- NiF3 (space group R-3c), on the lattice of PdF3: r2SCAN meta-GGA (remark: without LO-TO splitting) top optical phonon 454 cm-1